First-principles data

At the PBEsol level, phi-AgIn$_2$ (#140) (-3% equibiaxial strain in (110)) shows a lowest zone-centre optic mode frequency (negative when imaginary) of 50.02 cm⁻¹. According to WC, NaLiS (P4/nmm) (remark: doubtful) has a m$_h$* (harmonic average over directions) of 0.757 mₑ. According to optB88-vdW, Li$_2$BeS$_2$ (#72) (remark: doubtful) has a m$_h$* (harmonic average over directions) of 0.869 mₑ. At the PBEsol level, In2SeCl4 (I4/mmm) (remark: without LO-TO splitting) shows a highest Γ-point phonon frequency of 259 cm⁻¹. At the PET-OMAD-S (machine-learned potential) level, Cd$_3$BeSeTe$_3$ (#25) (using the Hg$_3$BeSeTe$_3$ cell parameters) (remark: without LO-TO splitting) shows a highest Γ-point phonon frequency of 439 cm⁻¹. At the r²SCAN level, PtZn$_2$Au (#123) shows an electronic DOS in a window of about ±0.4 eV centered on the Fermi energy of 0.276 states/eV per atom, a highest Gamma-point phonon wavenumber of the calculated cell of 193.7 cm⁻¹ and a PtAu$_3$–PtZn$_3$ mixing energy (P4/mmm endmembers as reference) of -237.1 meV per atom. At the r²SCAN+D3(BJ)-ATM level, HfZr$_2$TiO$_8$ (#111) shows a computed lowest direct bandgap of 3.914 eV. At the PBEsol level, GaAl5PAs5 (P3m1) (-1.2% biaxial strain in the (0001) plane) (remark: without LO-TO splitting) shows a highest Γ-point phonon frequency of 439 cm⁻¹. According to LDA, BeCd2Hg2Se5 (I-4m2) has an average volume per atom of 25.2 Å3/atom. At the r²SCAN level, Al$_4$HfTiO$_{10}$ (#38) shows an average volume per atom of 10.6 Å3/atom. At the PET-OMAD-S (machine-learned potential) level, Hf$_2$N$_2$Se (#194) shows an average volume per atom of 14.6 Å3/atom. According to r²SCAN, hexagonal AgHf4N2S (P-6m2, hexagonal) has a ρ$_{calc}$ of 12.07 g/cm^3, an avg. NN distance r$_{NN}$ of 2.382 Å, a unit-cell edge length a of 3.270 Å, a lattice constant c of 13.10 Å and an average Ag-site bond length (6 nearest neighbors) of 2.970 Å. At the r²SCAN+SOC level, trigonal Mo2SSeTe2 (No. 156) shows a computed E$_{gap}$ of 0.15 eV. At the r²SCAN+D3(BJ) level, Pt$_2$SnPdSe$_8$ (#2) shows an average volume per atom of 22.1 Å3/atom. At the PBEsol level, Rh3CuAl2 (P4/mmm) shows an enthalpy of formation of -0.72 eV/atom. According to PBEsol, CsRbNa$_2$ZrTiO$_6$ (#38) has an average high-frequency dielectric constant of 3.422 and a long-wavelength index of refraction (isotropic average) of 1.850. According to PBEsol, Hf3VCN3 (I4mm) (remark: not the ground state) has a transverse wave speed c$_T$ in a polycrystalline solid of 3.835 km s⁻¹ and an elastic-constant Debye temperature T$_D$ of 567.2 K. According to TASK, Ag$_6$As$_2$O$_6$SeS (#146) has a m$_h$* (harmonic average over directions) of 0.830 mₑ. According to HSE06, Mg2HgSTe2 (Imm2) has an enthalpy of formation of -0.82 eV/atom. At the rMS-RPBEl level, InGa$_3$P$_2$Sb$_2$ (#156) (+3% equibiaxial strain in (0001)) shows a computed E$_{gap}$ of 0.00 eV. According to r²SCAN, BaCdAl (#139) has a lowest zone-centre optic mode frequency (negative when imaginary) of 68.10 cm⁻¹. According to PBEsol, ScGaAlN$_3$ (#107) has a lowest zone-centre optic mode frequency (negative when imaginary) of 136.7 cm⁻¹. At the HSE06 level, NiGaSb (#166) (remark: doubtful: it includes the strain energy of another functional's geometry) shows an enthalpy of formation of -0.25 eV/atom. According to MACE-MPA-0 (machine-learned potential), La$_4$Y$_2$O$_9$ (#164) has an isotropic shear modulus μ (Hill approximation) of 26.88 GPa, a VRH Young's modulus of 74.79 GPa, a second-order elastic constant C$_{11}$ of 187.3 GPa, a second-order elastic constant C$_{12}$ of 125.8 GPa, a second-order elastic constant C$_{13}$ of 78.41 GPa and a second-order elastic constant C$_{33}$ of 131.0 GPa. At the r²SCAN level, NaMoAl$_2$F$_6$ (#225) shows an average volume per atom of 15.5 Å3/atom. At the PBEsol level, Ti$_3$NbPdPt (#139) shows an average volume per atom of 15.7 Å3/atom. According to HSE06, Ta$_5$Rh$_2$ (#139) has a computed E$_{gap}$ of 0.00 eV. According to r²SCAN-L, SrSnSe$_2$ (#8) has an average volume per atom of 29.9 Å3/atom. According to HSE06, In2GaAsSb2 (P3m1) (+1.5% biaxial strain in the (0001) plane, other dimensions held) has a computed E$_{gap}$ of 0.00 eV. At the optB88-vdW level, MgCdHgZnSe$_4$ (#6) shows an average volume per atom of 27.6 Å3/atom. At the PET-OMat-S (machine-learned potential) level, Pb7Ge4Si (P3m1) shows an average volume per atom of 33.9 Å3/atom. According to PET-MAD-S 1.6 (machine-learned potential), Ti$_4$Si$_3$Pt (#65) has a lowest zone-centre optic mode frequency (negative when imaginary) of 121.1 cm⁻¹.